DFT-r2SCAN run on La2TcH6 [Fm-3m] finished: energy of formation = -0.6 eV/atom
r²SCAN+rVV10 run on Pb4Bi [R-3m] finished: density = 11.27 g/cm³, energy above competing phases = 40 meV/atom, cohesive energy = 2.95 eV/atom, states at Fermi level = 0.51 per eV per atom
DFT-r2SCAN run on KP2N3F2 [P-6] finished: density = 2.45 g/cm³, cohesive energy = 4.37 eV/atom
DFT-r2SCAN run on HgTe2O5 [Pbcn] finished: net moment = 0.0 μB/atom
DFT-r2SCAN run on CaMn5As4 [C2/m] finished: net moment = 0.0 μB/atom
DFT-r2SCAN run on CuScO2 [P2/c] finished: computed band gap = 1.8 eV; vs experiment: CuScO2 (phase not stated): optical gap = 3.3 eV
DFT-r2SCAN run on PdGeS [Pbca] finished: energy of formation = -0.5 eV/atom
HSE06+D3 run on LaCdI5 [C2/m] finished: volume = 36 Å³/atom